Sr<sub>4</sub>Mg<sub>3</sub> (space group Cmmm, #65) by HSE12 => electronic density of states near the Fermi level (within about 0.4 eV) 0.825 states/eV per atom
Y<sub>5</sub>Ni<sub>2</sub>Te (space group Fmmm, #69), Br on the Te site (Br<sub>Te</sub>), substitution level 1/4 by DFT-r2SCAN => electronic density of states near the Fermi level (within about 0.4 eV) 0.870 states/eV per atom